DFT results

With LC-ωPBE-D3(BJ)/SMD//B3LYP-D4, we obtain for the reaction H2O + SiF2(OH)(OSiH3) → SiH3(OH) + SiF2(OH)2 in aqueous solution (non-ionized species at 1 mol·L⁻¹ in pure water, solvent not modeled explicitly) (remark: checked against only a few measurements) a Gibbs energy of reaction at 25 °C of 3.1 kJ/mol. With ωB97M-V/SMD//B3LYP-D4, we obtain for SiF2(SiH3)2 + H3PO4 = SiF2(SiH3)(OP(O)(OH)2) + SiH4 (aqueous, forward reaction) (non-ionized species at 1 mol·L⁻¹ in pure water, solvent not modeled explicitly) (remark: checked against only a few measurements) a Gibbs energy of reaction at 25 °C of -117.2 kJ/mol and an electronic energy of reaction of -120.5 kJ/mol. Calculations on the reaction Si(CH3)3(OSi(OH)3) + HCl = SiCl(CH3)3 + Si(OH)4 (aqueous, as written) (non-ionized species at 1 mol·L⁻¹ in pure water, solvent not modeled explicitly) with r2SCAN-D4/SMD//B3LYP-D4 (remark: checked against only a few measurements) yield a Gibbs energy of reaction at 25 °C of -9.6 kJ/mol. Calculations on the reaction HF + Si(OH)2(OSiH3)2 → SiH3(OH) + SiF(OH)2(OSiH3) in aqueous solution (non-ionized species at 1 mol·L⁻¹ in pure water, solvent not modeled explicitly) with LC-ωPBE-D3(BJ)/SMD//B3LYP-D4 (remark: checked against only a few measurements; the continuum hydrates HF too weakly) yield a Gibbs energy of reaction at 25 °C of -23.0 kJ/mol. With r2SCAN-D4/SMD//B3LYP-D4, we obtain for the aqueous reaction NH3 + Si(OH)3(OSiH3) → Si(OH)3(NH2) + SiH3(OH) (undissociated molecules at 1 mol/L in pure water, no explicit solvent) (remark: checked against only a few measurements) a Gibbs energy of reaction at 25 °C of 51.2 kJ/mol. Calculations on the aqueous reaction HBr + GaCl2(NH2)(H2O) → NH3 + GaBrCl2(H2O) (undissociated molecules at 1 mol/L in pure water, no explicit solvent) with LC-ωPBE-D3(BJ)/SMD//B3LYP-D4 (remark: checked against only a few measurements) yield a Gibbs energy of reaction at 25 °C of -7.9 kJ/mol. Calculations on the aqueous reaction H2O2 + SiH(GeH3)2(SiH3) → H2O + Si(OH)(GeH3)2(SiH3) (undissociated molecules at 1 mol/L in pure water, no explicit solvent) with LC-ωPBE-D3(BJ)/SMD//B3LYP-D4 (remark: checked against only a few measurements) yield a Gibbs energy of reaction at 25 °C of -395.4 kJ/mol. With r2SCAN-D4/SMD//B3LYP-D4, we obtain for the aqueous reaction Si(NH2)3(NHSiH3) + H2O → SiH3(NH2) + Si(OH)(NH2)3 (undissociated molecules at 1 mol/L in pure water, no explicit solvent) (remark: checked against only a few measurements) a Gibbs energy of reaction at 25 °C of -42.0 kJ/mol. With PBE0-D3(BJ)/SMD//B3LYP-D4, we obtain for the reaction HF + GeCl(OH)3 → HCl + GeF(OH)3 in aqueous solution (non-ionized species at 1 mol·L⁻¹ in pure water, solvent not modeled explicitly) (remark: checked against only a few measurements; the continuum hydrates HF too weakly) a Gibbs energy of reaction at 25 °C of 10.8 kJ/mol. With PBE0-D3(BJ)/SMD//B3LYP-D4, we obtain for the reaction HF + GeH(OH)3 → H2 + GeF(OH)3 in aqueous solution (non-ionized species at 1 mol·L⁻¹ in pure water, solvent not modeled explicitly) (remark: checked against only a few measurements; the continuum hydrates HF too weakly) a Gibbs energy of reaction at 25 °C of -30.9 kJ/mol. Calculations on HF + Si(OH)3(OP(O)(OH)2) → P(O)F(OH)2 + Si(OH)4 (in water) (non-ionized species at 1 mol·L⁻¹ in pure water, solvent not modeled explicitly) with ωB97M-V/SMD//B3LYP-D4 (remark: checked against only a few measurements; the continuum hydrates HF too weakly) yield a Gibbs energy of reaction at 25 °C of -16.0 kJ/mol and an electronic energy of reaction of -3.5 kJ/mol. Calculations on the reaction B(NH2)2(NHB(OH)2) + H2O = B(NH2)3 + B(OH)3 (aqueous, as written) (non-ionized species at 1 mol·L⁻¹ in pure water, solvent not modeled explicitly) with LC-ωPBE-D3(BJ)/SMD//B3LYP-D4 (remark: checked against only a few measurements) yield a Gibbs energy of reaction at 25 °C of -36.9 kJ/mol. With ωB97M-V/SMD//B3LYP-D4, we obtain for the aqueous-phase reaction between H3PO4 and SiCl(OH)2(NHSiH3) giving SiCl(OH)2(OP(O)(OH)2) and SiH3(NH2) (non-ionized species at 1 mol·L⁻¹ in pure water, solvent not modeled explicitly) (remark: checked against only a few measurements) a Gibbs energy of reaction at 25 °C of -20.3 kJ/mol and an electronic energy of reaction of -23.3 kJ/mol. With PBE0-D3(BJ)/SMD//B3LYP-D4, we obtain for the reaction Br2 + Ga(OH)2(SbH2)(H2O) → SbH2Br + GaBr(OH)2(H2O) in aqueous solution (non-ionized species at 1 mol·L⁻¹ in pure water, solvent not modeled explicitly) (remark: checked against only a few measurements) a Gibbs energy of reaction at 25 °C of -253.4 kJ/mol. Calculations on the aqueous reaction H2O + Si(OH)2(SiH3)2 → Si(OH)3(SiH3) + SiH4 (undissociated molecules at 1 mol/L in pure water, no explicit solvent) with r2SCAN-D4/SMD//B3LYP-D4 (remark: checked against only a few measurements) yield a Gibbs energy of reaction at 25 °C of -122.2 kJ/mol. With r2SCAN-D4/SMD//B3LYP-D4, we obtain for the reaction Si(OCH3)(OSiH3)3 + H2O → Si(OH)(OCH3)(OSiH3)2 + SiH3(OH) in aqueous solution (non-ionized species at 1 mol·L⁻¹ in pure water, solvent not modeled explicitly) (remark: checked against only a few measurements) a Gibbs energy of reaction at 25 °C of 4.6 kJ/mol.